Calculated properties

A substitutional Ni impurity at the Ag site in AISe (R$\bar{3}$m, no. 166) (1 in 7) was studied in DFT (r2SCAN), where its ΔE$_{sub}$ equals 0.34 eV. A substitutional Ag impurity at the Zn site in ZnMg$_{2}$O$_{3}$ (P$\bar{3}$m1, no. 164) (1 in 4) was studied in LAK (remark: doubtful: it includes the strain energy of another functional's geometry), where its ΔE$_{sub}$ equals 4.00 eV.